First-principles data

formula	space group	theory	result
Ti6RhPd	Pm-3	hybrid DFT (HSE06)	density of electronic states g(E) within roughly 0.2 eV on either side of the Fermi level 1.015 states/eV per atom
Mg4Pd3In	P4/mmm	DFT (r2SCAN)	unit-cell parameter a 4.480 Å; cell parameter along the c axis 6.798 Å; mass density 6.466 g/cm³; average nearest-neighbor distance ⟨d_NN⟩ 2.770 Å